First-principles data

Within MACE-MPA-0 (machine-learned potential), ZrTa2Ru6In3 in Cmmm, no. 65 is found to have a bulk modulus of 188 GPa.

Within rVV10, CoPb2I6 in C2/m, no. 12 is found to have a bulk modulus of 14 GPa.

NaBiZr2O6 in R3 was studied in SevenNet-0 (machine-learned potential), where its bulk modulus equals 98 GPa.

Within DFT-PBEsol, Li7Zn in Fm-3m is found to have a bulk modulus of 18 GPa.

Sr4Cd in Pm-3m, no. 221 was studied in PET-OMat-S (machine-learned potential), where its bulk modulus equals 13 GPa.

Ca3LaPd2Zn4 in C2, no. 5 was studied in PET-OMAD-S (machine-learned potential), where its bulk modulus equals 56 GPa.

Within MACE-MPA-0 (machine-learned potential), YScSeS in Pm, no. 6 is found to have a bulk modulus of 82 GPa.

Within SevenNet-0 (machine-learned potential), SrN3Cl in P21/m, no. 11 is found to have a bulk modulus of 33 GPa.

Within DFT-PBEsol, ScSi2TaO8 in I-4 is found to have a bulk modulus of 242 GPa.

Sn2PbGe3Te6 in P1, no. 1 was studied in SevenNet-l3i5 (machine-learned potential), where its bulk modulus equals 31 GPa.

Within DFT-PBEsol, TaRhRu2 in I-4m2, no. 119 is found to have a bulk modulus of 299 GPa.

LuBiV2O8 in I-4, no. 82 was studied in DFT-HSE06, where its bulk modulus equals 150 GPa.

Within rVV10, Ti2GeAsTe2 in P-4m2 is found to have a bulk modulus of 48 GPa.

Sr2AsBr in R-3m, no. 166 was studied in WC, where its bulk modulus equals 33 GPa.

AuSnBi in P3m1, no. 156 was studied in DFT-HSE06, where its bulk modulus equals 39 GPa.

Ba2NiHg in R3m, no. 160 was studied in PET-OMat-S (machine-learned potential), where its bulk modulus equals 19 GPa.